DFT results

An O atom (of a hydroxyl; neighbours In at 2.26 Å (which has 6 O), In at 2.32 Å (5 O), In at 2.41 Å (6 O); H at 0.990 Å; 0.99 Å from the defect) at interstitial H (charge +1; as a hydroxyl; nearest metals In at 2.6 Å, In at 2.7 Å, In at 2.9 Å, In at 3.0 Å and In at 3.2 Å) in a-InZnO (In:Zn = 5:1) (convolved with a 1 eV broadening function, energies calibrated on the observed peak of ZnO) was studied in r2SCAN with half a core hole (remark: not checked against measurements; a learned potential made the glass), where its O K-edge absorption cross section at the 1st of 2 peaks equals 0.91 Mb and its O K-edge absorption cross section at the 2nd of 2 peaks equals 1.36 Mb. Within LAK with a full core hole on r2SCAN geometries, an O atom (neighbours Ga at 1.82 Å (which has 4 O), Ga at 1.93 Å (4 O), In at 2.08 Å (5 O); 2.7 Å from the defect) at an O vacancy (charge +2; the missing O was bonded to 2 In and 1 Ga; nearest metals In at 2.0 Å, In at 2.4 Å, Ga at 2.6 Å, Ga at 3.0 Å and Ga at 3.4 Å) in amorphous 3:2:1 indium-gallium-zinc oxide (convolved with a 1 eV broadening function, energies calibrated on the observed peak of ZnO) (remark: not checked against measurements; a learned potential made the glass) is found to have an O K-edge absorption cross section at the 1st of 3 peaks of 1.24 Mb, an O K-edge absorption cross section at the 2nd of 3 peaks of 0.97 Mb and an absolute height of the 3rd of 3 oxygen K-edge absorption peaks of 0.36 Mb. Within r2SCAN with a full core hole, an O atom (neighbours Ga at 1.86 Å (which has 5 O), In at 2.03 Å (5 O), In at 2.20 Å (6 O)) in amorphous 1:3:2 indium-gallium-zinc oxide (quenched, defect-free, sample ID 5, 1 eV broadening applied, energy calibrant: measured ZnO peak) (remark: not checked against measurements; a learned potential made the glass) is found to have an O K-edge absorption cross section at the 1st of 3 peaks of 0.88 Mb, an O K-edge absorption cross section at the 2nd of 3 peaks of 0.87 Mb and an absolute height of the 3rd of 3 oxygen K-edge absorption peaks of 0.58 Mb. An O atom (neighbours Zn at 1.94 Å (which has 4 O), Zn at 1.97 Å (4 O), Zn at 2.00 Å (4 O), In at 2.24 Å (6 O)) in a-InZnO (In:Zn = 1:2) (quenched, defect-free, sample ID 5, 1 eV broadening applied, energy calibrant: measured ZnO peak) was studied in LAK with a full core hole on r2SCAN geometries (remark: not checked against measurements; a learned potential made the glass), where its O K-edge absorption cross section at the 1st of 2 peaks equals 1.02 Mb and its O K-edge absorption cross section at the 2nd of 2 peaks equals 0.45 Mb. An O atom (neighbours In at 2.16 Å (which has 5 O), In at 2.18 Å (5 O), Zn at 2.22 Å (5 O), In at 2.29 Å (6 O); 2.15 Å from the defect) at an O vacancy (charge +2; the missing O was bonded to 2 In and 1 Zn; nearest metals Zn at 1.7 Å, In at 2.5 Å, In at 2.6 Å, In at 3.4 Å and In at 3.5 Å) in amorphous 10:1:1 indium-gallium-zinc oxide (convolved with a 1 eV broadening function, energies calibrated on the observed peak of ZnO) was studied in r2SCAN with a full core hole (remark: not checked against measurements; a learned potential made the glass), where its O K-edge absorption cross section at the 1st of 3 peaks equals 1.09 Mb, its O K-edge absorption cross section at the 2nd of 3 peaks equals 0.61 Mb and its absolute height of the 3rd of 3 oxygen K-edge absorption peaks equals 0.58 Mb. An O atom (neighbours Ga at 1.86 Å (which has 4 O), In at 2.11 Å (5 O), In at 2.29 Å (6 O), In at 2.39 Å (7 O)) in a-InGaO (In:Ga = 2:1) (quenched, defect-free, sample ID 8, 1 eV broadening applied, energy calibrant: measured ZnO peak) was studied in r2SCAN with half a core hole (remark: not checked against measurements; a learned potential made the glass), where its O K-edge absorption cross section at the 1st of 3 peaks equals 1.04 Mb, its O K-edge absorption cross section at the 2nd of 3 peaks equals 0.92 Mb and its absolute height of the 3rd of 3 oxygen K-edge absorption peaks equals 0.56 Mb. Within r2SCAN with half a core hole, an O atom (neighbours Zn at 1.98 Å (which has 4 O), In at 2.03 Å (6 O), In at 2.06 Å (5 O)) in amorphous 5:1:6 indium-gallium-zinc oxide (quenched, defect-free, sample ID 5, 1 eV broadening applied, energy calibrant: measured ZnO peak) (remark: not checked against measurements; a learned potential made the glass) is found to have an O K-edge absorption cross section at the 1st of 4 peaks of 0.63 Mb, an O K-edge absorption cross section at the 2nd of 4 peaks of 1.10 Mb, an absolute height of the 3rd of 4 oxygen K-edge absorption peaks of 1.07 Mb and a σ_peak (O K-edge, peak 4 of 4) of 0.49 Mb. Within r2SCAN with half a core hole, an O atom (neighbours Ga at 1.81 Å (which has 4 O), Zn at 1.99 Å (4 O), In at 2.17 Å (5 O); 2.47 Å from the defect) at an O vacancy (charge +2; the missing O was bonded to 2 In, 1 Ga and 1 Zn; nearest metals Zn at 2.3 Å, In at 2.5 Å, In at 2.7 Å, Ga at 2.9 Å and In at 3.1 Å) in amorphous 3:1:1 indium-gallium-zinc oxide (convolved with a 1 eV broadening function, energies calibrated on the observed peak of ZnO) (remark: not checked against measurements; a learned potential made the glass) is found to have an O K-edge absorption cross section at the 1st of 4 peaks of 1.08 Mb, an O K-edge absorption cross section at the 2nd of 4 peaks of 0.76 Mb, an absolute height of the 3rd of 4 oxygen K-edge absorption peaks of 1.04 Mb and a σ_peak (O K-edge, peak 4 of 4) of 0.50 Mb. An O atom (of a hydroxyl; neighbours In at 2.13 Å (which has 5 O), In at 2.14 Å (6 O); H at 0.965 Å; 0.96 Å from the defect) at interstitial H (charge +1; as a hydroxyl; nearest metals In at 2.6 Å, In at 2.7 Å, Zn at 3.0 Å, Zn at 3.6 Å and Zn at 3.8 Å) in amorphous InGaZnO4 of low density (4.75 g/cm³) (1 eV broadening, energy scale calibrated to ZnO's measured peak) was studied in LAK with a full core hole on r2SCAN geometries (remark: not checked against measurements; a learned potential made the glass), where its O K-edge absorption cross section at the 1st of 2 peaks equals 1.75 Mb and its O K-edge absorption cross section at the 2nd of 2 peaks equals 0.73 Mb. Within r2SCAN with a full core hole, an O atom (of a hydroxyl; neighbours Ga at 1.92 Å (which has 4 O), Zn at 2.01 Å (4 O), Zn at 2.28 Å (5 O); H at 1.025 Å; 1.02 Å from the defect) at interstitial H (charge +1; as a hydroxyl; nearest metals Ga at 2.2 Å, Ga at 2.4 Å, Zn at 2.5 Å, Zn at 2.7 Å and Zn at 2.9 Å) in a-GaZnO (Ga:Zn = 1:2) (convolved with a 1 eV broadening function, energies calibrated on the observed peak of ZnO) (remark: not checked against measurements; a learned potential made the glass) is found to have a σ_abs at the only O K-edge peak of 1.29 Mb. Within r2SCAN with half a core hole, an O atom (neighbours Ga at 1.88 Å (which has 4 O), Zn at 1.94 Å (4 O), In at 2.33 Å (5 O); 1.53 Å from the defect) at an O vacancy (charge +2; the missing O was bonded to 2 In, 1 Ga and 1 Zn; nearest metals Ga at 1.7 Å, Zn at 2.1 Å, In at 2.4 Å, In at 2.5 Å and In at 3.5 Å) in amorphous 2:3:1 indium-gallium-zinc oxide (convolved with a 1 eV broadening function, energies calibrated on the observed peak of ZnO) (remark: not checked against measurements; a learned potential made the glass; includes a lasting rearrangement of the glass) is found to have an O K-edge absorption cross section at the 1st of 3 peaks of 1.25 Mb, an O K-edge absorption cross section at the 2nd of 3 peaks of 1.16 Mb and an absolute height of the 3rd of 3 oxygen K-edge absorption peaks of 0.49 Mb. Within LAK with a full core hole on r2SCAN geometries, an O atom (neighbours Ga at 1.85 Å (which has 4 O), Zn at 1.94 Å (4 O), Zn at 2.09 Å (4 O), Zn at 2.14 Å (2 O); 2.93 Å from the defect) at an O vacancy (charge 0; the missing O was bonded to 1 Ga and 2 Zn; nearest metals Zn at 1.3 Å, Ga at 1.8 Å, Zn at 2.8 Å, Ga at 3.0 Å and Zn at 3.1 Å) in a-GaZnO (Ga:Zn = 2:1) (convolved with a 1 eV broadening function, energies calibrated on the observed peak of ZnO) (remark: not checked against measurements; a learned potential made the glass; includes a lasting rearrangement of the glass) is found to have an O K-edge absorption cross section at the 1st of 2 peaks of 1.04 Mb and an O K-edge absorption cross section at the 2nd of 2 peaks of 0.37 Mb. An O atom (neighbours Ga at 1.82 Å (which has 4 O), Ga at 1.92 Å (5 O), Ga at 1.98 Å (5 O)) in a-GaZnO (Ga:Zn = 5:1) (quenched, defect-free, sample ID 6, 1 eV broadening applied, energy calibrant: measured ZnO peak) was studied in LAK with a full core hole on r2SCAN geometries (remark: not checked against measurements; a learned potential made the glass), where its O K-edge absorption cross section at the 1st of 3 peaks equals 1.08 Mb, its O K-edge absorption cross section at the 2nd of 3 peaks equals 0.88 Mb and its absolute height of the 3rd of 3 oxygen K-edge absorption peaks equals 0.52 Mb. Within r2SCAN with half a core hole, an O atom (of a hydroxyl; neighbours Zn at 2.00 Å (which has 5 O), Zn at 2.00 Å (4 O), Zn at 2.02 Å (4 O); H at 1.022 Å; 1.02 Å from the defect) at interstitial H (charge +1; as a hydroxyl; nearest metals Zn at 2.4 Å, Zn at 2.4 Å, Zn at 2.4 Å, Zn at 2.5 Å and Zn at 2.5 Å) in a-InZnO (In:Zn = 1:5) (convolved with a 1 eV broadening function, energies calibrated on the observed peak of ZnO) (remark: not checked against measurements; a learned potential made the glass) is found to have an O K-edge absorption cross section at the 1st of 2 peaks of 1.00 Mb and an O K-edge absorption cross section at the 2nd of 2 peaks of 1.70 Mb. An O atom (neighbours Ga at 1.86 Å (which has 4 O), Ga at 1.95 Å (5 O), Ga at 1.97 Å (4 O)) in amorphous 2:1:1 indium-gallium-zinc oxide (quenched, defect-free, sample ID 7, 1 eV broadening applied, energy calibrant: measured ZnO peak) was studied in r2SCAN with half a core hole (remark: not checked against measurements; a learned potential made the glass), where its σ_abs at the only O K-edge peak equals 1.28 Mb. An O atom (neighbours Ga at 1.86 Å (which has 4 O), Ga at 1.93 Å (5 O), In at 2.06 Å (5 O); 3.76 Å from the defect) at an O vacancy (charge 0; the missing O was bonded to 3 Ga; nearest metals Ga at 1.5 Å, Ga at 1.6 Å, Ga at 2.3 Å, In at 3.5 Å and Ga at 3.7 Å) in a-InGaO (In:Ga = 1:5) (convolved with a 1 eV broadening function, energies calibrated on the observed peak of ZnO) was studied in r2SCAN with half a core hole (remark: not checked against measurements; a learned potential made the glass), where its O K-edge absorption cross section at the 1st of 2 peaks equals 1.35 Mb and its O K-edge absorption cross section at the 2nd of 2 peaks equals 0.68 Mb.